First-principles data

## RuCo2O4 [Imma], [010] axis strained uniaxially by -2%
CHGNet 0.3.0 (machine-learned potential) results
E_strain: 1.222 meV/atom
uniaxial normal stress (compression negative): -1.739 GPa

## CoClBr, sheet
GGA-PBE results
maximum site-projected spin moment: 2.444 μB
average two-dimensional elastic modulus E2D: 28.75 N/m

## Sn2InCuO6 [Pmm2], [001] axis strained uniaxially by +1.2%
MACE-MPA-0 (machine-learned potential) results
E_strain: 0.578 meV/atom
uniaxial normal stress (compression negative): 1.082 GPa

## H12CuPbN2O6 [P-1]
r²SCAN results
remark: doubtful
reciprocal of the direction-averaged inverse hole effective mass: 3.283 m_e